crystal; space group; case; method; remark; isotropic ⁵⁷Fe hyperfine coupling a [MHz]; axial ⁵⁷Fe hyperfine coupling b (A∥ = a + 2b) [MHz]
MgO; Fm-3m; Fe substituting for Mg (Fe_Mg), charge +1, spin 5/2, about Oh symmetry, nucleus: Fe with 6 O at 2.05 Å, part of the defect and with the most spin; HSE; "transition-metal guests' couplings missed their lab check; the orbital term is left out, and may be large"; -21.0; 0.00
wurtzite GaN; -; B substituting for Ga next to Fe substituting for Ga (B_Ga–Fe_Ga), charge -1, spin 2, about C1 symmetry, nucleus: Fe with 4 N at 2.04 to 2.08 Å, part of the defect and with the most spin; DD-PBE0 on HSE06 geometries; "transition-metal guests' couplings missed their lab check; the orbital term is left out, and may be large"; -13.9; -5.34
bixbyite Y2O3; -; Fe substituting for Y (Fe_Y), charge 0, spin 5/2, on the Y site with 6 O at a mean 2.28 Å, about S6 symmetry, nucleus: Fe with 6 O at 2.12 to 2.13 Å, part of the defect and with the most spin; PBEsol on HSE06 geometries; "transition-metal guests' couplings missed their lab check; the orbital term is left out, and may be large"; -16.3; -0.09
β-Ga2O3; -; C substituting for O next to Fe substituting for Ga (C_O–Fe_Ga), charge +3, spin 2, on the Ga site with 6 O at a mean 2.00 Å and the O site with 3 Ga at a mean 1.87 Å, about Cs symmetry, nucleus: Fe with 3 O at 1.97 to 2.15 Å and 1 C at 2.49 Å, part of the defect and with the most spin; r2SCAN on HSE06 geometries; "transition-metal guests' couplings missed their lab check; the orbital term is left out, and may be large"; -4.58; 5.58